Simulation summary

We ran binary-encounter-Bethe (BEB) theory on G0W0 levels//ωB97X-D3(BJ) on gaseous Se(NH2)(OiPr) (name: amido(isopropoxo)selenium) (remark: not checked against measurements) and found that its electron kinetic energy at the ionisation cross-section peak (E_peak) is 73 eV.
When the reaction O-InMe2* + OH → O-InMe(OH)* + Me (ligand's substitution by a radical; following O-H* + InMe3 → O-InMe2* + CH4; the grafted In is bonded to one O and one OH of the surface) on bixbyite In₂O₃(111) with a bridging hydroxyl coverage of 3.4 OH/nm² (1.78 nm² cell) is calculated with rev-vdW-DF2//r²SCAN+rVV10 (remark: not checked against measurements; a barrierless path may exist; a lower path may exist; other bonds change too), the energetic span of the reaction path, desorption included (largest rise from any state to a later one) is 0.19 eV.
We ran HSE on an N dangling bond (backed by two Si) with added H near the interface of Si3N4 on the polar faces of GaN (4.6 Å into the amorphous Si3N4 from interface 2, the N face, (000-1), of GaN against Si3N4) (remark: one site in one model) and found that its net spin moment of the cell at charge 0 is 0.00 μ_B.
When a free-standing (010) nanosheet of β-Ga₂O₃ (C2/m) containing 10 layers of cations (indexed on a 12.2 × 3.0 × 5.8 Å cell, in-plane lattice relaxed, with areas as cut, bare) is calculated with r²SCAN+rVV10 (remark: not checked against measurements), the mean d(M–O_2c) at the surface is 1.83 angstrom, the average Bader charge of 2-fold coordinated surface O is -1.19 e, the mean d(M–O_3c) at the surface is 1.92 angstrom and the average Bader charge of 3-fold coordinated surface O is -1.27 e.
When the reaction Ba* + 2 F* + 2 Ga(NMe2)3(g) → Ba vacancy + Ba(NMe2)2(g) + 2 GaF(NMe2)2(g) at a top Ba atom (originally bonded to 7 F) on BaF2(111) (1.48 nm² cell) is calculated with HSE06-D3(BJ)//r²SCAN+rVV10 (remark: r2SCAN+rVV10 missed its lab check on which materials etch), the total reaction energy per atom removed is 7.78 eV.
When the (F_O + Ti_Zr) complex in m-ZrO₂ (in its lowest form at each charge) is calculated with DD-r²SCAN (remark: not checked against measurements), the relaxation volume for q = +1, EF at the VBM is -6.2 Å^3, the relaxation volume in charge state +1 with the Fermi level at the conduction band minimum is -5.9 Å^3, the biaxial strain coefficient of the formation energy ((001) plane, tensile strain positive) in charge state +1, Fermi energy at the valence-band maximum is 130 meV/% and the first derivative of the defect formation energy with respect to tensile strain, [100] uniaxial stress, q = +1, Fermi level pinned at the top of the valence band is 59 meV/%.
When an O atom (bonded to 3 In; 2.76 Å from the defect) at interstitial H (charge -1; as H on metal; nearest metals Zn at 1.6 Å, In at 1.9 Å, In at 2.3 Å, Zn at 3.0 Å and Zn at 3.5 Å) in amorphous In-Ga-Zn-O (In:Ga:Zn = 3:1:1) is calculated with HSE06 on r²SCAN geometries (remark: such values missed their lab check; a learned potential made the glass; usually not the lowest form at this charge), the ¹⁷O quadrupole coupling C_Q (eQV_zz/h) is 5.84 MHz.
We ran r²SCAN ΔSCF on r²SCAN+rVV10 geometries on a surface O atom (bonded to Ti, and to Al of the adsorbate; 0.1 Å below the adsorbate-free surface's top heavy atom) beside the adsorbed product of the step O-H* + AlMe2(OiPr) → O-AlMe(OiPr)* + CH4 on OH-terminated anatase TiO₂(001) (4.7 terminal OH nm⁻²) (coverage 0.78 per nm²) (remark: its lab check passed, but had no case like this; the real surface's full reconstruction is left out; the product may have lower forms) and found that its O 1s core ionization energy (relative to the vacuum level of the surface with no adsorbate, calibrated using one experimental peak) is 535.52 eV, its O 1s binding energy shift relative to the substrate peak is -0.13 eV, its O 1s XPS shift due to initial-state effects, measured from the substrate's own peak is -0.79 eV and its final-state contribution to the O 1s core-level shift relative to the substrate peak is 0.66 eV.